Simulation summary

Bi2 Co1 Ti6 (space group P-62m)
functional: PBEsol
volume: 17.7 Å³/atom

Ba1 Ga1 Si5 (space group Pnma)
functional: r2SCAN
volume: 20.8 Å³/atom

Cu3 Ni1 (space group Pm-3m)
functional: r2SCAN
bulk modulus: 179 GPa

Sn2Sb (space group R-3m)
functional: r2SCAN
volume: 34.5 Å³/atom